crystal; space group; system; functional; volume per atom [A^3/atom]
Zr3Cr2C2N3; R3m, rhombohedral; -; GGA-PBEsol; 10.8
Ge5Te6; R-3m, rhombohedral; +2% biaxial strain parallel to (0001); rev-vdW-DF2; 27.5